First-principles data

[r2SCAN+rVV10] Hf4Se7S in P3m1, No. 156: net magnetization = 0.00 Bohr magnetons per atom
[r²SCAN] NaGd2Al3Si2O12 in I41/acd (remark: the magnetic order is undecided): net magnetization = 0.00 Bohr magnetons per atom
[r2SCAN+rVV10] Ga2GeTe2 in P3m1: net magnetization = 0.00 Bohr magnetons per atom
[r²SCAN] Ca3La3Cu16Al7 in R3m, No. 160: net magnetization = 0.00 Bohr magnetons per atom
[r²SCAN] Li2Pt2Ga3Si in P-4m2, No. 115: net magnetization = 0.00 Bohr magnetons per atom
[r2SCAN+rVV10] CrW2O9 in P-1, No. 2: net magnetization = 0.00 Bohr magnetons per atom
[r²SCAN] Sc3Zr3Ni2 in Cm (remark: the magnetic order is undecided): net magnetization = 0.15 Bohr magnetons per atom
[r²SCAN] BaPtSb in P63/mmc, No. 194: net magnetization = 0.00 Bohr magnetons per atom
[PBEsol] Zr4C2PCl2 in P63/mmc: net magnetization = 0.00 Bohr magnetons per atom
[r²SCAN] Mn3FeZnAl3 in P4mm, No. 99: net magnetization = 0.00 Bohr magnetons per atom
[r2SCAN+rVV10] SnS2 in P-3c1, No. 165: net magnetization = 0.00 Bohr magnetons per atom
[r²SCAN] Ir2Ga2Ge in Pbcn, No. 60: net magnetization = 0.00 Bohr magnetons per atom
[r2SCAN+D4] GeS2 in P42/nmc, No. 137: net magnetization = 0.00 Bohr magnetons per atom
[r²SCAN] Ti3Ga2N2 in P63/mmc, No. 194: net magnetization = 0.00 Bohr magnetons per atom
[r²SCAN] CaRh3Ge2 in Imma, No. 74: net magnetization = 0.00 Bohr magnetons per atom
[r²SCAN] ZrNb6Al5 in P6/mmm (remark: the magnetic order is undecided): net magnetization = 0.00 Bohr magnetons per atom
[HSE06] Ac2S3 in Pnma, No. 62: net magnetization = 0.00 Bohr magnetons per atom
[r²SCAN] Fe2RuIr in Fm-3m, No. 225: net magnetization = 0.00 Bohr magnetons per atom
[r2SCAN+U] NiSO4 in Cmcm, No. 63: net magnetization = 0.00 Bohr magnetons per atom
[r²SCAN] Mg2Au3TaO6 in C2/m, No. 12: net magnetization = 0.00 Bohr magnetons per atom
[r²SCAN] Mn2Co3IrSi2 in Pn-3m: net magnetization = 1.25 Bohr magnetons per atom
[HSE06] Be8Se3S5 in Cm: net magnetization = 0.00 Bohr magnetons per atom
[r2SCAN+U] Ni2Np7O16 in I41/amd, No. 141: net magnetization = 0.84 Bohr magnetons per atom
[r²SCAN] RbBa7Hf8N16 in Amm2, No. 38: net magnetization = 0.00 Bohr magnetons per atom